DFT results

Within DFT-HSE06, substitutional aluminum neighboring chromium in an interstitial position in Si (charge +1, spin 2, about Cs symmetry, nucleus: Cr with 1 Al at 2.48 Å and 9 Si at 2.53 to 2.83 Å, part of the defect and with the most spin) (remark: transition-metal guests' couplings missed their lab check; the orbital term is left out, and may be large) is found to have an isotropic ⁵³Cr hyperfine coupling a of 17.6 MHz and an axial ⁵³Cr hyperfine coupling b (A∥ = a + 2b) of -3.21 MHz. Within DFT-HSE06, Cr on Ga's site in β-Ga2O3 [C2/m] (charge +2, spin 1/2, on the Ga site with 4 O at a mean 1.84 Å, about Cs symmetry, nucleus: Cr with 4 O at 1.67 to 1.71 Å, part of the defect and with the most spin) (remark: transition-metal guests' couplings missed their lab check; the orbital term is left out, and may be large) is found to have an isotropic ⁵³Cr hyperfine coupling a of 16.0 MHz and an axial ⁵³Cr hyperfine coupling b (A∥ = a + 2b) of -23.1 MHz. Within DFT-HSE06, Cr on Si's site in beta-Si3N4 [P63/m] (charge -2, spin 2, about Cs symmetry, nucleus: Cr with 4 N at 1.94 to 2.00 Å, part of the defect and with the most spin) (remark: transition-metal guests' couplings missed their lab check; the orbital term is left out, and may be large) is found to have an isotropic ⁵³Cr hyperfine coupling a of 22.9 MHz and an axial ⁵³Cr hyperfine coupling b (A∥ = a + 2b) of 5.19 MHz.